First-principles data

We ran DD-r2SCAN on an O vacancy defect in rhombohedral LaAlO$_{3}$ [R$\bar{3}$c, no. 167] (net magnetization 1 μB (q = +1), 0 μB (q = 0)) (remark: such barriers missed their lab check, and real ones can be far lower) and found that its classical barrier for electron capture at charge state +1 (configuration-coordinate diagram) is 0.15 eV and its Marcus activation energy for electron capture by the defect in charge state +1 is 0.12 eV. When a defect pair of substitutional S on the N site and substitutional Li on the Ga site in wurtzite GaN [P6$_{3}$mc, no. 186] (net magnetization 1 μB (q = 0), 0 μB (q = -1)) is calculated with HSE (remark: such barriers missed their lab check, and real ones can be far lower), the classical barrier for electron capture at charge state 0 (configuration-coordinate diagram) is 0.91 eV. We ran HISS on Mg on Si's site next to Mg on Si's site in 4H-SiC [P63mc] (on the hexagonal site of Si and the quasi-cubic site of Si, net spin 2 μB at charge 0 and 3 μB at charge -1, in a metastable form at charge 0) (remark: may be a broken-symmetry spin state; the spin is unsure; from an extrapolated curve; such barriers missed their lab check, and real ones can be far lower) and found that its classical h⁺ capture barrier (CCD curve crossing, q$_{initial}$ = -1) is 0.11 eV. When Mg on Si's site next to interstitial H in β-Si3N4 [P63/m] (net spin 1 μB at charge 0 and 0 μB at charge -1, in a metastable form at charge -1) is calculated with DD-r2SCAN (remark: from an extrapolated curve; such barriers missed their lab check, and real ones can be far lower), the classical h⁺ capture barrier (CCD curve crossing, q$_{initial}$ = -1) is 0.13 eV.